Computed values

Compound; Symmetry; Theory; Heat of formation [eV/atom]
cubic Ge5C3; P-43m; DFT-PBE; 0.60